The (001) surface of SrRbCl3 [#62] (thickness t = 7.6 Å) was studied in GGA-PBEsol, where its surface energy equals 0.25 J/m².